Simulation summary

ZrSnSi2O8 (P2/c, #13) (2 + 2 superlattice) was studied in MACE-MPA-0+D3(BJ) (machine-learned potential), where its Voigt–Reuss–Hill shear modulus equals 85.59 GPa, its E_VRH equals 227.1 GPa, its Poisson's ratio from the Hill-averaged bulk and shear moduli equals 0.327, its speed of sound (longitudinal, polycrystalline) equals 7.798 km s⁻¹, its transverse wave speed cT in a polycrystalline solid equals 3.958 km s⁻¹ and its ΘD (elastic) equals 613.4 K. Y2Si3Ge3 (Amm2) (1 + 1 superlattice) was studied in PET-OMAD-S (machine-learned potential), where its Voigt–Reuss–Hill shear modulus equals 57.09 GPa, its E_VRH equals 140.1 GPa, its max. Γ phonon freq. (computed cell) equals 400.6 cm-1, its Poisson's ratio from the Hill-averaged bulk and shear moduli equals 0.227, its speed of sound (longitudinal, polycrystalline) equals 5.584 km s⁻¹ and its transverse wave speed cT in a polycrystalline solid equals 3.317 km s⁻¹.